PBEsol+DMFT run on fcc cobalt metal, In on a lattice site, 1 out of 27 finished: largest paramagnetic-state d-shell local moment at long times = 0.898 μB, largest instantaneous d-electron local moment = 1.668 μB